Calculations on Cd substituting for Be in BeO (P42/mnm) (1 in 32) with B3PW91 yield a theoretical largest E_g near the Fermi energy of 7.941 eV and a theoretical energy of the lowest unoccupied state relative to the highest occupied state of 7.941 eV. As measured, undoped BeO (P63mc) has a band gap of 10.4 eV.
With HSE06, we obtain for La2FeAlO6 (I4/m) (remark: not the ground state) a formation energy per atom of -3.07 eV atom⁻¹.
With PBEsol, we obtain for a Ni-on-Fe substitution in Y2FeIr4P3 (P-4m2) (1-in-4 replacement) a substitution energy E_sub of -0.14 eV.
With MS-B86bl, we obtain for the (101) surface of HfMnAu4 (P4/mmm) (9.6 Å film) a density of states N(E) averaged over approximately E_F ± 0.2 eV of 0.511 states/eV per atom, a spin polarization near the Fermi level of -11.94 % and a maximum site-projected spin moment of 4.201 μ_B.
With LDA, we obtain for an Ir-on-Ga substitution in Ga2Te5 (I4/m) (1-in-8 replacement) (remark: doubtful: it includes the strain energy of another functional's geometry) a substitution energy E_sub of 2.32 eV.
With r2SCAN, we obtain for a ZrTiPd(101) slab (P4/mmm) (12.2 Å thick layer) a mean NN distance of 2.722 angstrom, a separation of the film's two opposite outermost atomic planes of 11.00 angstrom and a min. internuclear distance of 2.550 angstrom.
With r2SCAN, we obtain for a neutral vacancy on the Mg sublattice (6-fold site) in Mg5PdZn2 (Fmmm) (32-atom supercell) a density of states N(E) averaged over approximately E_F ± 0.4 eV of 0.326 states/eV per atom.
Calculations on a Np(100) slab (P4/nmm) (9.1 Å thick layer) with PBEsol yield a density of states N(E) averaged over approximately E_F ± 0.2 eV of 2.834 states/eV per atom.
Calculations on an InGaAlP3(110) slab (Cmc21) (11.6 Å thick layer) with PBEsol+D3(BJ) (remark: doubtful: it includes the strain energy of another functional's geometry) yield a γ_surf of 1.05 J m⁻².
Calculations on ZnGaAlO4 (Imma) with HSE06 yield a theoretical band gap E_g of 5.04 eV.
With PBEsol+DMFT, we obtain for CoMnS3 (P21/m) a max. long-lived d moment (PM state) of 2.395 μ_B and a largest instantaneous d-electron local moment of 2.834 μ_B.
Calculations on a Fe4Ni5(100) slab (I4/mmm) (3.8 Å thick layer) with r2SCAN yield a magnetic moment per atom of 1.78 μ_B/atom.